Computed values

TaW3S2Se6 in P-6m2 was studied in r²SCAN, where its density of states within about 0.4 eV of the Fermi energy equals 0.166 states/eV per atom. Within HSE06, neutral molybdenum on the tin site (Mo(Sn)) (3-fold site) in MoSn3S4Te4 in Cm (24-atom host supercell) is found to have a density of states within about 0.4 eV of the Fermi energy of 0.377 states/eV per atom. Within r²SCAN, a nickel dopant on a germanium site (Ni(Ge)) in Ti5Ge3 in P6_3/mcm (1/12 substitution) is found to have a density of states within about 0.4 eV of the Fermi energy of 0.727 states/eV per atom. A boron dopant on a carbon site (B(C)) (site 1 of 2) in Si7C in Cm (16.7% B doping) was studied in MGGAC, where its density of states within about 0.4 eV of the Fermi energy equals 0.087 states/eV per atom.